Within DFT-LDA, BiSbSe2Te [R3m] is found to have a lowest zone-centre optic mode frequency (negative when imaginary) of 49.05 cm-1.
Within PET-MAD-S 1.6 (machine-learned potential), La2Ag4SnGa [R-3m] is found to have a lowest zone-centre optic mode frequency (negative when imaginary) of 28.94 cm-1.
Within Stillinger-Weber (force field), ordered ZnSe0.5S0.5 [P-4m2] (+2% equibiaxial strain in (001)) is found to have a lowest zone-centre optic mode frequency (negative when imaginary) of 138.3 cm-1.
K2PdO2 [Immm] was studied in DFT (PBEsol), where its lowest zone-centre optic mode frequency (negative when imaginary) equals 98.48 cm-1, its mean electronic dielectric constant ε∞ equals 4.288 and its static refractive index n(0) averaged over directions equals 2.071.
Within DFT (PBEsol), ordered Hf0.5Zr0.5GeO4 [I-4m2] (-4.5% equibiaxial strain in (001)) is found to have a lowest zone-centre optic mode frequency (negative when imaginary) of -86.95 cm-1, a mean electronic dielectric constant ε∞ of 4.428, a static refractive index n(0) averaged over directions of 2.104 and a ne − no of 0.079.
Within DFT (PBE), La2SSe2 [P-6m2] (-2.4% equibiaxial strain in (10-10)) is found to have a lowest zone-centre optic mode frequency (negative when imaginary) of -41.44 cm-1.
A two-dimensional (2D) nanosheet of WSSe (-1.2% equibiaxial in-plane strain) was studied in Stillinger-Weber (force field), where its lowest zone-centre optic mode frequency (negative when imaginary) equals 201.7 cm-1.
rock-salt ScN [Fm-3m] (+0.8% equibiaxial strain in (001)) was studied in DFT (PBEsol), where its lowest zone-centre optic mode frequency (negative when imaginary) equals 277.1 cm-1.